Formula	Space group	System	experiment	Functional	Remark	Result
SiSn	P63/mmc	-	-	DFT (PBEsol)	-	density of states N(E) averaged over approximately E_F ± 0.2 eV 0.520 states/eV per atom; mean Fermi velocity ⟨v_F⟩ 9.529 10⁵ m/s
Sc	Im-3m	-	Sc (α, P63/mmc): Young's modulus 74.4 GPa (300 K); Sc (α, close-packed hexagonal, P63/mmc): shear modulus 29.1 GPa (300 K)	AM05	-	density of states N(E) averaged over approximately E_F ± 0.2 eV 2.495 states/eV per atom; mean Fermi velocity ⟨v_F⟩ 2.342 10⁵ m/s; Hill-averaged shear modulus G_H 13.29 GPa; VRH Young's modulus 37.05 GPa; C11 60.44 GPa; C12 57.12 GPa
cubic NNb	-	-	-	AM05	-	density of states N(E) averaged over approximately E_F ± 0.2 eV 0.483 states/eV per atom
FeB-type SiZr	-	-	-	r2SCAN meta-GGA	-	density of states N(E) averaged over approximately E_F ± 0.2 eV 0.240 states/eV per atom
orthorhombic GeNi	Pnma	-	-	vdW-DF	-	density of states N(E) averaged over approximately E_F ± 0.2 eV 0.328 states/eV per atom
ordered Sn0.5Ge0.5	P63mc	-	-	DFT (PBE)	doubtful	density of states N(E) averaged over approximately E_F ± 0.2 eV 0.033 states/eV per atom
AuCoCu2	F-43m	-	-	DFT (PBE)	-	density of states N(E) averaged over approximately E_F ± 0.2 eV 1.524 states/eV per atom; mean Fermi velocity ⟨v_F⟩ 1.687 10⁵ m/s; spin polarization near E_F -79.60 %; maximum atom-resolved spin moment 1.752 μ_B
MoS4Ti	P-6m2	-	-	LDA (VWN)	doubtful	density of states N(E) averaged over approximately E_F ± 0.2 eV 0.231 states/eV per atom
Pt3Se2Te4	C2/m	C2/m ordering, 39% unlike pairs	-	r²SCAN+D3(BJ)	-	density of states N(E) averaged over approximately E_F ± 0.2 eV 0.307 states/eV per atom; energy relative to the ordered Cm structure 11.13 meV/atom
bcc In	-	-	-	LDA (VWN)+SOC	-	density of states N(E) averaged over approximately E_F ± 0.2 eV 0.466 states/eV per atom; mean Fermi velocity ⟨v_F⟩ 14.61 10⁵ m/s
Cu3Au-type HfIr3	-	-	-	DFT-LDA	-	density of states N(E) averaged over approximately E_F ± 0.2 eV 0.655 states/eV per atom; mean Fermi velocity ⟨v_F⟩ 5.355 10⁵ m/s
HfMoN4Nb2	P2/m	ε_biax = +2% in the (001) plane	-	optB88-vdW	-	density of states N(E) averaged over approximately E_F ± 0.2 eV 0.314 states/eV per atom
CN3Ti2Zr2	R-3m	ε_biax = +1.5% in the (0001) plane	-	DFT-LDA	-	density of states N(E) averaged over approximately E_F ± 0.2 eV 0.351 states/eV per atom
RuCuAl	P3m1	at 9 GPa	-	DFT (PBEsol)	-	density of states N(E) averaged over approximately E_F ± 0.2 eV 0.692 states/eV per atom; mean Fermi velocity ⟨v_F⟩ 3.058 10⁵ m/s
LiMg2Zn	Fm-3m	-	-	PBE+D3(BJ)	-	density of states N(E) averaged over approximately E_F ± 0.2 eV 0.248 states/eV per atom; mean Fermi velocity ⟨v_F⟩ 10.98 10⁵ m/s
SnTiWTe6	Cm	-	-	r2SCAN meta-GGA	-	density of states N(E) averaged over approximately E_F ± 0.2 eV 0.442 states/eV per atom